Simulation summary

Formula	Space group	Case	Method	Result
post-perovskite MgGeO₃	Cmcm	O self-interstitial	DFT-HSE06	transition level above valence band (+1/0) 1.19 eV; transition level below conduction band (+1/0) 3.54 eV; transition level above valence band (0/-2) 4.24 eV; transition level below conduction band (0/-2) 0.49 eV
Yb₂MgS₄(111) surface	Fd3̄m	terminated by a half layer of Yb over Mg, from the bulk band edges	DFT-r2SCAN	ionization potential 5.02 eV
calcite-type InBO₃(101̄7) surface	-	terminated by a half layer of InO₂ over BO, from the bulk band edges	DFT-r2SCAN	ionization potential 7.58 eV
HgCdTe₂(110) surface	Pmn2₁	terminated by HgCdTe₂ over HgCdTe₂, from the bulk band edges	r²SCAN+rVV10	ionization potential 5.25 eV